G0W0@r²SCAN, before the exciton run on Rb2Si4O9 (space group P6_3/m) finished: one-shot GW bandgap before subtracting the exciton binding energy = 8.28 eV
G0W0@r²SCAN, before the exciton run on Sn3GeO8 (space group Immm) finished: one-shot GW bandgap before subtracting the exciton binding energy = 3.33 eV
G0W0@r²SCAN, before the exciton run on GaP6N11 (space group Cm) finished: one-shot GW bandgap before subtracting the exciton binding energy = 3.71 eV
G0W0@r²SCAN, before the exciton run on Sr2Si3O8 (space group P2_1/c) finished: one-shot GW bandgap before subtracting the exciton binding energy = 7.65 eV